Computed values

Crystal & Space group & Case & Theory & Remark & e²qQ/h of ²⁷Al [MHz] & Integrated spin magnetization in the atom's Voronoi volume [electrons] \\
\hline
alpha-aluminum oxide & R-3c & Ge_Al center, charge 0, spin 1/2, about C3 symmetry, nucleus: Al with 6 O at 1.84 to 1.98 Å, 2.85 Å from the atom with the most spin, mean of 3 alike & DD-PBE0 on HSE06 geometries & this charge is never the stable one & 1.97 & -0.002 \\
aluminum nitride (AlN) & - & V_Al–C_N pair, charge -1, spin 1/2, about Cs symmetry, nucleus: Al with 4 N at 1.80 to 1.91 Å, 3.79 Å from the atom with the most spin, mean of 2 alike & DD-PBE0 on HSE06 geometries & this charge is never the stable one & -8.19 & -0.001 \\